First-principles data

optB86b-vdW predicts that Sb2AsTe in No. 166 (remark: doubtful) has a D(E) averaged from about 0.2 eV below to about 0.2 eV above EF of 0.670 states/eV per atom and a Fermi velocity averaged over the Fermi surface of 9.789 10⁵ m/s.

LDA predicts that Mg2PdAl in P4/mmm (-3.6% uniaxial strain along [100]) has a D(E) averaged from about 0.2 eV below to about 0.2 eV above EF of 0.337 states/eV per atom, a Fermi velocity averaged over the Fermi surface of 9.276 10⁵ m/s, a strain energy of 2.467 meV per atom and a uniaxial stress σ (positive in tension) of -1.102 GPa.

MS0 gives Mo6SnSi (molybdenum tin silicide) in No. 123 a D(E) averaged from about 0.2 eV below to about 0.2 eV above EF of 0.758 states/eV per atom.

revTPSS gives Sr2RuO4 (strontium ruthenium oxide) in No. 139 (under 15 GPa) a D(E) averaged from about 0.2 eV below to about 0.2 eV above EF of 0.433 states/eV per atom.

MS1 predicts that NbCo2Fe intermetallic in No. 123 (remark: not the ground state) has a D(E) averaged from about 0.2 eV below to about 0.2 eV above EF of 0.627 states/eV per atom, a Fermi velocity averaged over the Fermi surface of 3.914 10⁵ m/s, a spin polarization ratio near the Fermi energy of -26.50 % and a highest spin moment of any atom of 2.822 μ_B.

PBEsol predicts that Ti2SnN in P63/mmc (+1% biaxial strain in the (0001) plane) has a D(E) averaged from about 0.2 eV below to about 0.2 eV above EF of 0.700 states/eV per atom, a strain energy of 1.939 meV per atom and a half-trace of the in-plane stress tensor (compression negative) of 2.581 GPa.

HSE06 predicts that LiHfPd2 intermetallic in No. 225 (lattice parameters set to MgHfPd2 values) has a D(E) averaged from about 0.2 eV below to about 0.2 eV above EF of 0.531 states/eV per atom, a Fermi velocity averaged over the Fermi surface of 6.613 10⁵ m/s, a polycrystalline shear modulus in the Voigt-Reuss-Hill approximation of 16.66 GPa, a VRH Young's modulus of 47.15 GPa, a C11 of 105.4 GPa and a C12 of 85.47 GPa.

PBEsol predicts that Co5Al4 intermetallic in No. 139 (-3% (001) biaxial strain) has a D(E) averaged from about 0.2 eV below to about 0.2 eV above EF of 1.132 states/eV per atom, a spin polarization ratio near the Fermi energy of -44.54 %, a highest spin moment of any atom of 0.753 μ_B, a MAE (positive for easy axis) of -0.012 meV per atom, a volumetric magnetocrystalline anisotropy Kmc (positive for easy axis, negative for easy plane) of -0.173 MJ/m³ and an orbital moment m_orb of the most strongly magnetic element of 0.038 μ_B.

AM05 predicts that LiLaPt2Al2 intermetallic in No. 164 has a D(E) averaged from about 0.2 eV below to about 0.2 eV above EF of 0.640 states/eV per atom.

PBEsol predicts that TaNi7 intermetallic in No. 225 has a D(E) averaged from about 0.2 eV below to about 0.2 eV above EF of 1.330 states/eV per atom.

vdW-DF3-opt1 predicts that LaAu6Si2 (lanthanum gold silicide) in No. 123 has a D(E) averaged from about 0.2 eV below to about 0.2 eV above EF of 0.389 states/eV per atom.

BLYP predicts that Ba2Cu4Sn3Bi intermetallic in No. 115 (+2% (100) biaxial strain) (remark: doubtful) has a D(E) averaged from about 0.2 eV below to about 0.2 eV above EF of 0.555 states/eV per atom.

optB86b-vdW gives Y4As3Bi in No. 65 a D(E) averaged from about 0.2 eV below to about 0.2 eV above EF of 0.122 states/eV per atom.

r²SCAN+SOC gives MgTaRu2 intermetallic in No. 225 a D(E) averaged from about 0.2 eV below to about 0.2 eV above EF of 0.707 states/eV per atom.

MS-B86bl gives Ta7Mo intermetallic in No. 166 a D(E) averaged from about 0.2 eV below to about 0.2 eV above EF of 1.104 states/eV per atom.

PBEsol predicts that AgCuSe2 in P21/c has a D(E) averaged from about 0.2 eV below to about 0.2 eV above EF of 0.353 states/eV per atom.

PBEsol gives nickeline (NiAs) (+3% (10-10) biaxial strain) a D(E) averaged from about 0.2 eV below to about 0.2 eV above EF of 0.562 states/eV per atom, a Fermi velocity averaged over the Fermi surface of 5.549 10⁵ m/s, a strain energy of 13.05 meV per atom and a half-trace of the in-plane stress tensor (compression negative) of 5.300 GPa.

v2-sregTM gives WPt2Co intermetallic in No. 63 (under 6 GPa) a D(E) averaged from about 0.2 eV below to about 0.2 eV above EF of 0.831 states/eV per atom, a spin polarization ratio near the Fermi energy of -41.98 % and a highest spin moment of any atom of 0.695 μ_B.

r²SCAN predicts that Mg2Ta2Sc intermetallic in No. 139 has a D(E) averaged from about 0.2 eV below to about 0.2 eV above EF of 0.676 states/eV per atom.

SG4 predicts that Pt8Pb intermetallic in No. 139 has a D(E) averaged from about 0.2 eV below to about 0.2 eV above EF of 1.078 states/eV per atom.

vdW-DF3-opt1 gives TcPt3O6 (technetium platinum oxide) in No. 65 (-3% (010) biaxial strain) a D(E) averaged from about 0.2 eV below to about 0.2 eV above EF of 0.501 states/eV per atom, a strain energy of 20.09 meV per atom and a half-trace of the in-plane stress tensor (compression negative) of -8.620 GPa.

vdW-DF-cx gives VRuFe2 intermetallic in No. 123 a D(E) averaged from about 0.2 eV below to about 0.2 eV above EF of 1.057 states/eV per atom, a Fermi velocity averaged over the Fermi surface of 3.746 10⁵ m/s, a spin polarization ratio near the Fermi energy of -22.33 % and a highest spin moment of any atom of 1.269 μ_B.

PBEsol gives TaW2Re4 intermetallic in No. 107 a D(E) averaged from about 0.2 eV below to about 0.2 eV above EF of 0.796 states/eV per atom.

PBEsol predicts that Ba2Mn2Rh2As3P in No. 5 (under 1.5 GPa) has a D(E) averaged from about 0.2 eV below to about 0.2 eV above EF of 0.561 states/eV per atom.

PBEsol gives Y3C2 (yttrium carbide) in No. 166 a D(E) averaged from about 0.2 eV below to about 0.2 eV above EF of 0.376 states/eV per atom, a C11 of 163.3 GPa, a C12 of 45.56 GPa, a C13 of 12.00 GPa, a C33 of 83.28 GPa and a C44 of 0.00 GPa.

OFR2 gives NiPt3Te4 (nickel platinum telluride) in No. 69 (+1% (001) biaxial strain) a D(E) averaged from about 0.2 eV below to about 0.2 eV above EF of 0.160 states/eV per atom.

LDA predicts that FeIr4In3 intermetallic in No. 123 ((001) in-plane biaxial strain of +2.4%, no out-of-plane cell relaxation) has a D(E) averaged from about 0.2 eV below to about 0.2 eV above EF of 0.531 states/eV per atom, a spin polarization ratio near the Fermi energy of -26.57 %, a highest spin moment of any atom of 3.179 μ_B, an orbital moment m_orb of the most strongly magnetic element of 0.122 μ_B, a strain energy of 24.53 meV per atom and a half-trace of the in-plane stress tensor (compression negative) of 10.06 GPa.

BEEF-vdW predicts that CsCl-type MnRh has a D(E) averaged from about 0.2 eV below to about 0.2 eV above EF of 0.865 states/eV per atom, a Fermi velocity averaged over the Fermi surface of 3.658 10⁵ m/s, a spin polarization ratio near the Fermi energy of 76.91 % and a highest spin moment of any atom of 3.546 μ_B. As measured, MnRh (tetragonal CuAu (L1_0) type, P4/mmm) has an ordered moment of 2.3 μB (for Mn, 77 K, neutron diffraction).

HSE06 predicts that BSe in P63/mmc has a D(E) averaged from about 0.2 eV below to about 0.2 eV above EF of 0.142 states/eV per atom.

r²SCAN-L gives Al4N2AsSb in Pmm2 (+2% biaxial strain in the (100) plane, other dimensions held) a D(E) averaged from about 0.2 eV below to about 0.2 eV above EF of 0.205 states/eV per atom.

PBEsol predicts that Ni3Cd intermetallic in No. 139 has a D(E) averaged from about 0.2 eV below to about 0.2 eV above EF of 1.339 states/eV per atom, a Fermi velocity averaged over the Fermi surface of 1.808 10⁵ m/s, a spin polarization ratio near the Fermi energy of -56.19 %, a polycrystalline shear modulus in the Voigt-Reuss-Hill approximation of 51.52 GPa, a VRH Young's modulus of 140.6 GPa and a C11 of 202.4 GPa.

r²SCAN predicts that rock-salt LaS in Fm-3m has a D(E) averaged from about 0.2 eV below to about 0.2 eV above EF of 0.563 states/eV per atom, a Fermi velocity averaged over the Fermi surface of 7.121 10⁵ m/s, a polycrystalline shear modulus in the Voigt-Reuss-Hill approximation of 42.40 GPa, a VRH Young's modulus of 109.0 GPa, a C11 of 202.2 GPa and a C12 of 25.68 GPa.